Simulation summary

Q: What does r2SCAN meta-GGA give for rhombohedral Zr6SnN (space group No. 148)?
A: The electric field gradient Vzz at Zr is -6.32 ×10²¹ V/m², the (Vxx − Vyy)/Vzz at the Zr site is 0.88, the size of the Zr NMR quadrupolar coupling CQ is 26.9 MHz, the highest ν_NQR(Zr) is 7.25 MHz, the electric field gradient Vzz at Sn is 6.03 ×10²¹ V/m² and the (Vxx − Vyy)/Vzz at the Sn site is 0.00.

Q: What does r²SCAN+rVV10 give for orthorhombic Cs2CdCl3F (space group No. 71)?
A: The electric field gradient Vzz at Cs is -1.87 ×10²¹ V/m², the (Vxx − Vyy)/Vzz at the Cs site is 0.52, the size of the Cs NMR quadrupolar coupling CQ is 0.155 MHz, the highest ν_NQR(Cs) is 0.032 MHz, the electric field gradient Vzz at Cd is 4.76 ×10²¹ V/m² and the (Vxx − Vyy)/Vzz at the Cd site is 0.44.

Q: What does r2SCAN meta-GGA give for orthorhombic RbMgInO3 (space group No. 63)?
A: The electric field gradient Vzz at Rb is 11.8 ×10²¹ V/m², the (Vxx − Vyy)/Vzz at the Rb site is 0.00, the size of the Rb NMR quadrupolar coupling CQ is 38.1 MHz, the highest ν_NQR(Rb) is 19.1 MHz, the electric field gradient Vzz at Mg is -0.27 ×10²¹ V/m² and the (Vxx − Vyy)/Vzz at the Mg site is 0.54.

Task: estimate the r2SCAN meta-GGA result for trigonal KScSnF6 (space group No. 143).
Answer: electric field gradient Vzz at K -0.27 ×10²¹ V/m², (Vxx − Vyy)/Vzz at the K site 0.00, size of the K NMR quadrupolar coupling CQ 0.396 MHz, highest ν_NQR(K) 0.198 MHz, electric field gradient Vzz at Sc 4.03 ×10²¹ V/m² and (Vxx − Vyy)/Vzz at the Sc site 0.00

Task: estimate the r²SCAN+rVV10 result for orthorhombic BaAu2SnS4 (space group No. 20).
Answer: electric field gradient Vzz at Ba 5.35 ×10²¹ V/m², (Vxx − Vyy)/Vzz at the Ba site 0.32, size of the Ba NMR quadrupolar coupling CQ 30.5 MHz, highest ν_NQR(Ba) 15.5 MHz, electric field gradient Vzz at Sn 2.76 ×10²¹ V/m² and (Vxx − Vyy)/Vzz at the Sn site 0.21

Q: What does r²SCAN+rVV10 give for Ba2GaSbN (space group P21/m)?
A: The electric field gradient Vzz at Ga is -11.2 ×10²¹ V/m², the (Vxx − Vyy)/Vzz at the Ga site is 0.29, the size of the Ga NMR quadrupolar coupling CQ is 46.5 MHz, the highest ν_NQR(Ga) is 23.6 MHz, the electric field gradient Vzz at Sb is -18.7 ×10²¹ V/m² and the (Vxx − Vyy)/Vzz at the Sb site is 0.63.

Q: What does r2SCAN meta-GGA give for Ta2Nb3Mo2 (space group C2/m)?
A: The electric field gradient Vzz at Ta is -0.74 ×10²¹ V/m², the (Vxx − Vyy)/Vzz at the Ta site is 0.77, the size of the Ta NMR quadrupolar coupling CQ is 56.5 MHz, the highest ν_NQR(Ta) is 11.4 MHz, the electric field gradient Vzz at Mo is -1.40 ×10²¹ V/m² and the (Vxx − Vyy)/Vzz at the Mo site is 0.63.

Task: estimate the r2SCAN meta-GGA result for cubic Ra2EuSbO6 (space group No. 225).
Answer: electric field gradient Vzz at O 7.22 ×10²¹ V/m², (Vxx − Vyy)/Vzz at the O site 0.05, size of the O NMR quadrupolar coupling CQ 4.47 MHz and highest ν_NQR(O) 1.34 MHz

Task: estimate the r2SCAN meta-GGA result for Ba8RhPdPt2 (space group Cmmm).
Answer: electric field gradient Vzz at Rh -1.70 ×10²¹ V/m², (Vxx − Vyy)/Vzz at the Rh site 0.64, electric field gradient Vzz at Pd -3.38 ×10²¹ V/m², (Vxx − Vyy)/Vzz at the Pd site 0.77, size of the Pd NMR quadrupolar coupling CQ 53.9 MHz and highest ν_NQR(Pd) 14.8 MHz

Task: estimate the r²SCAN+U result for triclinic Ti15VO24 (space group No. 1).
Answer: electric field gradient Vzz at V 1.22 ×10²¹ V/m², (Vxx − Vyy)/Vzz at the V site 0.36, size of the V NMR quadrupolar coupling CQ 1.53 MHz and highest ν_NQR(V) 0.324 MHz

Q: What does r2SCAN meta-GGA give for hexagonal ZrPdAl (space group No. 194)?
A: The electric field gradient Vzz at Zr is 3.23 ×10²¹ V/m², the (Vxx − Vyy)/Vzz at the Zr site is 0.00, the size of the Zr NMR quadrupolar coupling CQ is 13.7 MHz, the highest ν_NQR(Zr) is 4.12 MHz, the electric field gradient Vzz at Pd is 6.93 ×10²¹ V/m² and the (Vxx − Vyy)/Vzz at the Pd site is 0.00.

Q: What does r²SCAN+U+rVV10 give for triclinic KHgCo2Cl8 (space group No. 2)?
A: The electric field gradient Vzz at K is -0.41 ×10²¹ V/m², the (Vxx − Vyy)/Vzz at the K site is 0.81, the size of the K NMR quadrupolar coupling CQ is 0.599 MHz, the highest ν_NQR(K) is 0.330 MHz, the electric field gradient Vzz at Co is -5.03 ×10²¹ V/m² and the (Vxx − Vyy)/Vzz at the Co site is 0.13.